Calculated properties

[LAK on r2SCAN geometries] a-InGaZnO4 (low density, 4.75 g/cc), O atom (bonded to 2 In and 1 Ga; 3.24 Å from the defect) at an O vacancy holding one H (charge -1; as H on metal; the missing O was bonded to 2 In and 1 Zn; nearest metals In at 2.1 Å, In at 2.1 Å, Zn at 2.2 Å, Zn at 2.7 Å and Zn at 3.6 Å) (remark: such values missed their lab check; a learned potential made the glass; metals trap two of the electrons, and in HSE06 such forms are almost never as stable as charge +1): ¹⁷O quadrupole coupling C_Q (eQV_zz/h) = 5.55 MHz
[LAK on r2SCAN geometries] amorphous ternary oxide containing indium and gallium in a mole ratio of 3 to 1, O atom (bonded to 4 In; 2.37 Å from the defect) at an O vacancy holding two H (charge +2; as one H on metal and a hydroxyl; the missing O was bonded to 2 In and 2 Ga; nearest metals Ga at 2.0 Å, In at 2.2 Å, Ga at 2.2 Å, In at 2.7 Å and Ga at 3.4 Å) (remark: such values missed their lab check; a learned potential made the glass): ¹⁷O quadrupole coupling C_Q (eQV_zz/h) = 1.71 MHz
[HSE06 on r2SCAN geometries] a-InGaZnO (In:Ga:Zn = 1:4:1), O atom (bonded to 3 Ga; 2.73 Å from the defect) at interstitial H (charge -1; as H on metal; nearest metals Ga at 1.6 Å, Ga at 1.7 Å, Ga at 2.9 Å, Ga at 3.1 Å and Ga at 3.2 Å) (remark: such values missed their lab check; a learned potential made the glass; usually not the lowest form at this charge): ¹⁷O quadrupole coupling C_Q (eQV_zz/h) = 4.71 MHz
[HSE06 on r2SCAN geometries] a-InGaZnO (In:Ga:Zn = 1:1:2), O atom (bonded to 1 In, 1 Ga and 2 Zn; 3.81 Å from the defect) at an O vacancy holding one H (charge +1; as H on metal; the missing O was bonded to 1 In and 3 Zn; nearest metals Zn at 1.8 Å, In at 2.1 Å, Zn at 2.3 Å, Zn at 2.5 Å and Zn at 3.6 Å) (remark: such values missed their lab check; a learned potential made the glass; the sign means little, as η is near 1): ¹⁷O quadrupole coupling C_Q (eQV_zz/h) = 2.15 MHz
[HSE06 on r2SCAN geometries] a-InGaZnO (In:Ga:Zn = 1:3:2), O atom (bonded to 1 In and 2 Ga; 3.28 Å from the defect) at interstitial H (charge -1; as H on metal; nearest metals Ga at 1.6 Å, Ga at 2.4 Å, Zn at 2.4 Å, Ga at 2.8 Å and Zn at 2.9 Å) (remark: such values missed their lab check; a learned potential made the glass; usually not the lowest form at this charge; includes a lasting rearrangement of the glass): ¹⁷O quadrupole coupling C_Q (eQV_zz/h) = -5.15 MHz
[DFT-r2SCAN] a-InGaZnO (In:Ga:Zn = 5:1:3), O atom (bonded to 3 In; to 4 In without the defect; 2.99 Å from the defect) at interstitial H (charge -1; as a hydroxyl; nearest metals Ga at 2.4 Å, Ga at 2.6 Å, Zn at 2.6 Å, In at 2.7 Å and In at 2.8 Å) (remark: such values missed their lab check; a learned potential made the glass; it may ionize in a larger cell; metals trap two of the electrons, and in HSE06 such forms are almost never as stable as charge +1; includes a lasting rearrangement of the glass): ¹⁷O quadrupole coupling C_Q (eQV_zz/h) = 6.09 MHz, η (EFG) = 0.18
[LAK on r2SCAN geometries] amorphous In2O3, O atom (bonded to 3 In; 2.04 Å from the defect) at interstitial H (charge -1; as a hydroxyl; nearest metals In at 2.7 Å, In at 2.7 Å, In at 2.8 Å, In at 3.0 Å and In at 3.1 Å) (remark: such values missed their lab check; a learned potential made the glass; it may ionize in a larger cell; metals trap two of the electrons, and in HSE06 such forms are almost never as stable as charge +1): ¹⁷O quadrupole coupling C_Q (eQV_zz/h) = 3.53 MHz
[DFT-r2SCAN] a-InGaZnO (In:Ga:Zn = 3:1:2), O atom (bonded to 3 In and 1 Zn; 2.26 Å from the defect) at interstitial H (charge -1; as a hydroxyl; nearest metals Zn at 2.3 Å, In at 2.4 Å, In at 2.7 Å, In at 2.8 Å and In at 3.0 Å) (remark: such values missed their lab check; a learned potential made the glass; metals trap two of the electrons, and in HSE06 such forms are almost never as stable as charge +1; includes a lasting rearrangement of the glass): ¹⁷O quadrupole coupling C_Q (eQV_zz/h) = 1.13 MHz, η (EFG) = 0.84
[HSE06 on r2SCAN geometries] amorphous ternary oxide containing indium and zinc in a mole ratio of 1 to 1, O atom (bonded to 3 In; 3.77 Å from the defect) at an O vacancy (charge 0; the missing O was bonded to 4 In; nearest metals In at 1.7 Å, In at 2.2 Å, In at 2.3 Å, In at 2.6 Å and Zn at 3.1 Å) (remark: such values missed their lab check; a learned potential made the glass; includes a lasting rearrangement of the glass): ¹⁷O quadrupole coupling C_Q (eQV_zz/h) = 5.80 MHz
[HSE06 on r2SCAN geometries] a-InGaZnO (In:Ga:Zn = 2:2:1), O atom (bonded to 3 Zn at 1.85 to 1.93 Å), no defects, quench #3 (remark: such values missed their lab check; a learned potential made the glass): ¹⁷O quadrupole coupling C_Q (eQV_zz/h) = -4.82 MHz
[HSE06 on r2SCAN geometries] amorphous ternary oxide containing indium and gallium in a mole ratio of 1 to 1, O atom (bonded to 2 In and 2 Ga at 1.87 to 2.29 Å), no defects, quench #4 (remark: such values missed their lab check; a learned potential made the glass): ¹⁷O quadrupole coupling C_Q (eQV_zz/h) = 3.11 MHz
[HSE06 on r2SCAN geometries] a-InGaZnO (In:Ga:Zn = 1:2:1), O atom (bonded to 2 In and 1 Ga at 1.83 to 2.14 Å), no defects, quench #4 (remark: such values missed their lab check; a learned potential made the glass): ¹⁷O quadrupole coupling C_Q (eQV_zz/h) = 6.34 MHz
[HSE06 on r2SCAN geometries] amorphous Ga2O3, O atom (bonded to 3 Ga; 2.66 Å from the defect) at an O vacancy holding one H (charge -1; as H on metal; the missing O was bonded to 4 Ga; nearest metals Ga at 1.2 Å, Ga at 1.5 Å, Ga at 3.2 Å, Ga at 3.4 Å and Ga at 3.4 Å) (remark: such values missed their lab check; a learned potential made the glass; metals trap two of the electrons, and in HSE06 such forms are almost never as stable as charge +1): ¹⁷O quadrupole coupling C_Q (eQV_zz/h) = 6.34 MHz
[HSE06 on r2SCAN geometries] amorphous ternary oxide containing indium and zinc in a mole ratio of 1 to 3, O atom (bonded to 1 In and 3 Zn; 3.45 Å from the defect) at interstitial H (charge -1; as H on metal; nearest metals Zn at 1.7 Å, Zn at 1.7 Å, Zn at 2.6 Å, In at 3.0 Å and Zn at 3.1 Å) (remark: such values missed their lab check; a learned potential made the glass; usually not the lowest form at this charge; includes a lasting rearrangement of the glass): ¹⁷O quadrupole coupling C_Q (eQV_zz/h) = -2.39 MHz
[DFT-r2SCAN] a-InGaZnO (In:Ga:Zn = 3:1:1), O atom (bonded to 4 In; 3.77 Å from the defect) at an O vacancy (charge 0; the missing O was bonded to 3 In; nearest metals In at 1.7 Å, In at 2.0 Å, In at 2.6 Å, Zn at 3.3 Å and In at 3.6 Å) (remark: such values missed their lab check; a learned potential made the glass): ¹⁷O quadrupole coupling C_Q (eQV_zz/h) = -3.16 MHz, η (EFG) = 0.85
[DFT-r2SCAN] a-InGaZnO (In:Ga:Zn = 5:1:6), O atom (bonded to 1 In and 2 Zn at 1.92 to 2.04 Å), no defects, quench #1 (remark: such values missed their lab check; a learned potential made the glass; the sign means little, as η is near 1): ¹⁷O quadrupole coupling C_Q (eQV_zz/h) = -2.35 MHz, η (EFG) = 0.93
[LAK on r2SCAN geometries] amorphous ternary oxide containing indium and zinc in a mole ratio of 2 to 1, O atom (bonded to 4 In; 2.46 Å from the defect) at an O vacancy holding two H (charge +2; as one H on metal and a hydroxyl; the missing O was bonded to 4 In; nearest metals In at 2.1 Å, In at 2.2 Å, In at 2.7 Å, In at 3.1 Å and In at 3.5 Å) (remark: such values missed their lab check; a learned potential made the glass): ¹⁷O quadrupole coupling C_Q (eQV_zz/h) = -1.97 MHz
[r2SCAN with semicore states] a-InGaZnO (In:Ga:Zn = 10:1:1), O atom (bonded to 3 In at 2.06 to 2.11 Å) (the higher in coupling of 2 such), no defects, quench #1 (remark: such values missed their lab check; a learned potential made the glass): ¹⁷O quadrupole coupling C_Q (eQV_zz/h) = 5.98 MHz
[DFT-r2SCAN] a-InGaZnO (In:Ga:Zn = 1:1:4), O atom (bonded to 1 In, 1 Ga and 2 Zn; 3.83 Å from the defect) at interstitial H (charge -1; as H on metal; nearest metals Ga at 1.5 Å, Ga at 2.3 Å, Zn at 2.5 Å, Zn at 3.0 Å and Ga at 3.1 Å) (remark: such values missed their lab check; a learned potential made the glass; usually not the lowest form at this charge): ¹⁷O quadrupole coupling C_Q (eQV_zz/h) = 2.40 MHz, η (EFG) = 0.14
[HSE06 on r2SCAN geometries] amorphous In-Ga-Zn oxide (In:Ga:Zn = 4:2:3), O atom (bonded to 3 In and 1 Zn; 2.58 Å from the defect) at interstitial H (charge -1; as H on metal; nearest metals Ga at 1.8 Å, In at 1.8 Å, Zn at 2.5 Å, In at 2.8 Å and Ga at 2.8 Å) (remark: such values missed their lab check; a learned potential made the glass; usually not the lowest form at this charge): ¹⁷O quadrupole coupling C_Q (eQV_zz/h) = -2.28 MHz
[DFT-r2SCAN] amorphous In-Ga-Zn oxide (In:Ga:Zn = 1:3:6), O atom (bonded to 2 In and 1 Zn; to 1 In and 2 Zn without the defect; 1.62 Å from the defect) at interstitial H (charge -1; as a hydroxyl; nearest metals Zn at 2.4 Å, Zn at 2.7 Å, In at 2.7 Å, In at 2.7 Å and In at 2.8 Å) (remark: such values missed their lab check; a learned potential made the glass; metals trap two of the electrons, and in HSE06 such forms are almost never as stable as charge +1; includes a lasting rearrangement of the glass; the sign means little, as η is near 1): ¹⁷O quadrupole coupling C_Q (eQV_zz/h) = -3.80 MHz, η (EFG) = 0.96